First-principles data

Calculations on MoOF* → MoF* + O* on Mo(110) precovered with 7.1 N/nm² (1.12 nm² cell) with r²SCAN+rVV10//rev-vdW-DF2 (remark: the same calculation in rev-vdW-DF2 missed its lab check on clean surfaces' barriers; the barrier may be too high, as the path starts above the reactants' lowest state; the saddle has no imaginary mode on a rigid slab) yield an energy of the transition state less that on the clean surface, both relative to the gas of 0.30 eV.

Calculations on the dissociation of adsorbed IrCl into adsorbed Ir and Cl on Ir(111) with 16.5 preadsorbed Si atoms per nm² (1.03 nm² cell) with rev-vdW-DF2 (remark: this method missed its lab check on clean surfaces' barriers; the layer has a lower arrangement that the search missed; the saddle has no imaginary mode on a rigid slab; the surface itself rearranges; counts from the reactant's rearranged layer; the top may be too high, as its layer is in a higher form than the reactant's; the layer is metastable) yield an energy of the transition state less that on the clean surface, both relative to the gas of -2.42 eV.